Simulation summary

| Compound | Space group | System | Functional | Remark | Result |
|---|---|---|---|---|---|
| garnet Al5Y3O12 | Ia-3d, #230 | Au_i diffusion, charge state -1 | HSE06 | r2SCAN's barrier changed by +0.37 eV from the smaller supercell to the larger, so it may not be converged in the cell's size; In r2SCAN a form with the displaced host atom further from the guest, or the host further rearranged, lies up to 0.9 eV below the lowest compact form | migration barrier for 3D percolation 1.12 eV |
| CoBO3 | R-3c, #167 | Be dopant on a B site (BeB) | HSE06 | - | transition level ε(0/+) measured from the VBM 0.28 eV; transition level ε(0/+) measured down from the CBM 2.99 eV; transition level ε(-/0) measured from the VBM 0.97 eV; transition level ε(-/0) measured down from the CBM 2.30 eV |
| Zr3N4 | Pnma, #62 | O dopant on a N site (ON), Wyckoff position 4c at (0.01, 0.25, 0.77) | HSE06 | further charges may be stable | transition level ε(0/+) measured from the VBM 1.98 eV; transition level ε(0/+) measured down from the CBM 0.00 eV |
| RhLaO3 | Pnma, #62 | La self-interstitial (La_i), growth conditions giving the lowest defect formation energy | r2SCAN with HSE06 band edges | further charges may be stable | formation energy at the VBM for charge state +3 4.83 eV |
| CuGeO3 | P2_1/c, #14 | (100) surface, terminated by a half-occupied layer of O, with a half-occupied layer of Ge, a half-occupied layer of O and O beneath, from the bulk band edges | r2SCAN | - | VBM depth below vacuum 6.72 eV |
| monoclinic ZrO2 | - | N dopant on an O site neighboring a La dopant on a Zr site (NO–LaZr) | r2SCAN | the host may rearrange around La_Zr–N_O(+4) | binding energy of the complex for (La_Zr-N_O)⁴⁺ formed from La_Zr⁻ + N_O⁵⁺ (positive if bound) 1.42 eV |
| Bi2O6S | C2/c, #15 | (001) surface, Bi-terminated, with O beneath, from the bulk band edges | HSE06 | - | VBM depth below vacuum 6.44 eV |
| double perovskite TaInBa2O6 | - | neutral vacant Ta site (VTa), μ_Ta at the Ta-rich limit | r2SCAN | - | energy of formation with atoms fixed at their unrelaxed positions 20.08 eV; variation of the total magnetic moment 1 Bohr magnetons |